First-principles data

Within PBEsol, tetragonal AlCs₂H₅ (space group P4/mmm, tetragonal) is found to have a calculated smallest direct gap of 2.764 eV. Within HSE12s, Au4Ag2Cd3 (space group C2/m) is found to have a calculated band gap of 0.00 eV. K2NiF4-type F₄MnRb₂ was studied in PBEsol, where its bulk elastic modulus equals 44 GPa. cubic Hf₃NNb (space group Pm3̄m, cubic) was studied in r²SCAN, where its ν (Hill average) equals 0.264, its polycrystalline P-wave velocity equals 4.996 km s⁻¹, its transverse sound velocity vt of the polycrystalline aggregate equals 2.830 km s⁻¹ and its θD from the mean sound velocity equals 361.1 K. triclinic C₁₈H₁₄O₂Te₂ (space group P1̄, triclinic) was studied in rVV10, where its lowest zone-center optical phonon frequency (negative if imaginary) equals 31.87 cm⁻¹. Within r²SCAN, cubic V₃W₅ (space group Im3̄m, cubic) is found to have a volume per atom of 14.9 A^3/atom. Within TM, rhombohedral NaPo₂Y (space group R3̄m, rhombohedral) is found to have a me* of 0.43 m0. triclinic Cd₄Mg₂SSe₅ (space group P1, triclinic) (on the lattice of Mg2Hg4Se5S) was studied in r²SCAN+rVV10, where its calculated smallest direct gap equals 1.628 eV. tetragonal SeSnTi (space group P4/nmm, tetragonal) was studied in PBEsol, where its Hill-averaged shear modulus GH equals 45.75 GPa, its modulus of elasticity (Hill average) equals 118.9 GPa, its C11 equals 166.1 GPa, its C12 equals 81.22 GPa, its C13 equals 45.69 GPa and its C33 equals 214.7 GPa. Within optPBE-vdW, tetragonal BaCu₅MgP₂ (space group P4/mmm, tetragonal) (on the lattice of BaMgNi5P2) is found to have a calculated band gap of 0.00 eV. CsCl-type NiTi (at 8 GPa) was studied in r²SCAN-L, where its electronic DOS in a window of about ±0.2 eV centered on the Fermi energy equals 1.326 states/eV per atom and its mean Fermi speed equals 3.495 10⁵ m/s. orthorhombic C₃H₂₀N₄S₁₀ (space group Fmm2, orthorhombic) was studied in r²SCAN+rVV10, where its me* equals 0.99 m0. Within r²SCAN+D3(BJ), trigonal S₂TaTe₂W (space group P3m1, trigonal) (-3.6% biaxial strain in the (0001) plane, other dimensions held) (remark: doubtful: the average over energy may be far from the value at the Fermi level itself, and can even change the other way) is found to have an electronic DOS in a window of about ±0.4 eV centered on the Fermi energy of 0.486 states/eV per atom. tetragonal CaFeNiSi₂ (space group I4̄m2, tetragonal) (-3% biaxial strain in the (001) plane) was studied in r²SCAN, where its strain along the (001) plane normal equals 2.604 %. rhombohedral Br₁₂CrCs₄Ge (space group R3̄m, rhombohedral) was studied in MACE-MPA-0 (machine-learned potential), where its formation energy per atom equals -1.33 eV atom⁻¹. RbAgF6 (space group R-3m) was studied in r²SCAN, where its orientationally averaged effective hole mass (harmonic average) equals 4.143 m0.